{"compound": "Ba2HgAs2", "space_group": "Cmc21", "system": "-1.6% biaxial strain in the (001) plane", "method": "HSE06", "computed VBM–CBM gap [eV]": 0.64}
{"compound": "C4H11NO2S", "space_group": "Pmn21", "system": "+3.38% shear strain between [100] and [001]", "method": "r²SCAN+D3(BJ)", "harmonic average of the effective mass of holes over crystal directions [m_0]": 1.481, "E(ε) − E(0) [meV per atom]": 0.448, "τ [GPa]": 0.508}
{"compound": "Li2HgBr4", "space_group": "Ama2", "method": "HSE06", "volume per atom [Å³ per atom]": 30.2}
{"compound": "Cd3MgS4", "space_group": "R-3m", "method": "HSE06", "computed VBM–CBM gap [eV]": 1.68}
{"compound": "trigonal magnesium mercury cadmium sulfide MgHgCdS3", "space_group": "P3m1", "method": "PBEsol", "harmonic average of the effective mass of holes over crystal directions [m_0]": 0.323}
{"compound": "D03 Fe3Ge", "system": "ε = +1.5% along [111], all other strain components zero", "method": "PBEsol", "M_orb for the most magnetic atomic species [μ_B]": 0.032, "E(ε) − E(0) [meV per atom]": 3.143, "tension-positive uniaxial stress [GPa]": 5.763}
{"compound": "triclinic Ag2ZnBr2I2", "space_group": "P1", "method": "PET-OMat-S (machine-learned potential)", "Hill-averaged shear modulus GH [GPa]": 5.82, "Young's modulus (Voigt–Reuss–Hill average) [GPa]": 15.16, "ν (Hill average)": 0.302, "aggregate compressional wave velocity VP [km/s]": 2.076, "transverse elastic wave velocity in the polycrystal [km/s]": 1.106, "θD^el [K]": 112.9}
{"compound": "monoclinic sodium gallium arsenide NaGaAs", "space_group": "C2/m", "method": "PET-OMat-S (machine-learned potential)", "Hill-averaged shear modulus GH [GPa]": 14.20, "Young's modulus (Voigt–Reuss–Hill average) [GPa]": 36.98, "ν (Hill average)": 0.303, "aggregate compressional wave velocity VP [km/s]": 3.604, "transverse elastic wave velocity in the polycrystal [km/s]": 1.917, "θD^el [K]": 221.0}
{"compound": "tetragonal cesium barium fluoride Cs2BaF4", "space_group": "I4/mmm", "method": "mBEEF", "remark": "doubtful", "harmonic average of the effective mass of holes over crystal directions [m_0]": 6.093}
{"compound": "monoclinic intermetallic NbTa2W8", "space_group": "C2/m", "method": "PBEsol", "wavenumber of the lowest-lying optical phonon at the Brillouin zone centre (negative if imaginary) [cm⁻¹]": 108.3}
{"compound": "trigonal ordered GaTe0.5S0.5", "space_group": "P-3m1", "method": "MACE-MPA-0+D3(BJ) (machine-learned potential)", "formation enthalpy [eV atom⁻¹]": -0.47}
{"compound": "monoclinic bismuth telluride Bi2Te3", "space_group": "P21/m", "method": "LDA", "me* [m_0]": 0.11, "measured": "Bi2Te3 (tetradymite, R-3m): electron mass = 0.58 m_e (density-of-states)"}
{"compound": "BaCdCu2P2", "space_group": "P-3m1", "system": "on the lattice of BaMgCu2P2", "method": "HSE06", "average DOS within approximately ±0.2 eV of the Fermi level [states/eV per atom]": 0.026}
{"compound": "HfNb3In2", "space_group": "P1", "system": "-3% biaxial strain in the (001) plane", "method": "HSE12+SOC", "computed VBM–CBM gap [eV]": 0.00}
{"compound": "tetragonal intermetallic FePd2Ni5", "space_group": "I4/mmm", "system": "external pressure of 3 GPa", "method": "AM05", "average DOS within approximately ±0.2 eV of the Fermi level [states/eV per atom]": 0.924, "degree of spin polarisation around EF [%]": -58.34, "highest spin magnetic moment among all atomic sites [μ_B]": 2.819}
{"compound": "scheelite-type KTcO4", "space_group": "I41/a", "system": "+1.6% biaxial strain in the (001) plane, other dimensions held", "method": "PBEsol", "me* [m_0]": 2.62}
{"compound": "rhombohedral lithium niobium oxide Li7NbO6", "space_group": "R3", "method": "r2SCAN", "formation enthalpy [eV atom⁻¹]": -2.39}
{"compound": "AgCN", "space_group": "P6mm", "method": "rev-vdW-DF2", "elastic constant C44 [GPa]": -0.25, "median of the optical transition energies [eV]": 5.735}
{"compound": "Ti5Si3Ge2", "space_group": "Cm", "system": "on the lattice of Sn5Si3Ge2", "method": "HSE03", "average DOS within approximately ±0.2 eV of the Fermi level [states/eV per atom]": 0.712}
{"compound": "Ca2Ti2O5", "space_group": "P4/mmm", "system": "on the lattice of Sr2Ti2O5", "method": "vdW-DF3-opt2", "average DOS within approximately ±0.2 eV of the Fermi level [states/eV per atom]": 0.431}
{"compound": "orthorhombic hafnium gallium carbide Hf3GaC", "space_group": "Cmcm", "method": "PET-OMat-S (machine-learned potential)", "remark": "without LO-TO splitting", "maximum zone-center phonon frequency (no LO-TO splitting) [cm⁻¹]": 573}
{"compound": "rhombohedral titanium rhodium cobalt germanide TiRhCoGe", "space_group": "R3m", "method": "PET-OMat-S (machine-learned potential)", "elastic constant C44 [GPa]": 62.97, "highest Gamma-point phonon wavenumber of the calculated cell [cm⁻¹]": 267.0, "ν (Hill average)": 0.334, "aggregate compressional wave velocity VP [km/s]": 5.688, "transverse elastic wave velocity in the polycrystal [km/s]": 2.839, "θD^el [K]": 396.3}
{"compound": "cubic intermetallic TaFe4Cd", "space_group": "F-43m", "method": "MACE-MPA-0 (machine-learned potential)", "formation enthalpy [eV atom⁻¹]": -0.01}
{"compound": "cubic intermetallic ScIr2Ga", "space_group": "Fm-3m", "method": "PET-MAD-S 1.6 (machine-learned potential)", "Hill-averaged shear modulus GH [GPa]": 95.86, "Young's modulus (Voigt–Reuss–Hill average) [GPa]": 248.0, "elastic constant C11 [GPa]": 303.8, "elastic constant C12 [GPa]": 148.2, "elastic constant C44 [GPa]": 110.2, "ν (Hill average)": 0.293}
{"compound": "monoclinic C7H4F2Se", "space_group": "P21/m", "method": "r²SCAN+D3(BJ)", "formation enthalpy [eV atom⁻¹]": -0.19}
{"compound": "tetragonal Li2SnGeSe4", "space_group": "I-42m", "method": "AM05", "harmonic average of the effective mass of holes over crystal directions [m_0]": 0.492}
{"compound": "monoclinic Li5SbO5", "space_group": "C2/m", "system": "in the Li5BiO5 lattice", "method": "HSE06+BSE", "lowest direct exciton binding energy [eV]": 1.114, "refractive index at 589 nm including excitonic effects": 1.887}
{"compound": "monoclinic hafnium vanadium platinum sulfide HfVPtS6", "space_group": "Cm", "method": "r²SCAN+rVV10", "magnetic moment [Bohr magnetons per atom]": 0.11}
{"compound": "trigonal In3BN2P2", "space_group": "P3m1", "method": "r2SCAN", "average DOS within approximately ±0.2 eV of the Fermi level [states/eV per atom]": 0.086}
{"compound": "rhombohedral cadmium mercury zinc selenide Cd3HgZn4Se8", "space_group": "R3m", "system": "external pressure of 3 GPa", "method": "r2SCAN", "volume per atom [Å³ per atom]": 24.6}
{"compound": "SnGeO3", "space_group": "P-31m", "method": "r²SCAN+rVV10", "volume per atom [Å³ per atom]": 13.0}
{"compound": "tetragonal ordered CuS0.5Te0.5", "space_group": "I-42d", "method": "PBEsol", "volume per atom [Å³ per atom]": 20.2}